| Compound | Case | Theory | Remark | Energy relative to 0.875 rutile TiO2 + 0.063 corundum Al2O3 [meV per formula unit] |
|---|---|---|---|---|
| Al-substituted rutile TiO2 (16-f.u. supercell, 2 Al_Ti, 1 oxygen vacancy) | one quasi-random cell, stress-free | DFT-LDA | not checked against measurements | 108.6 |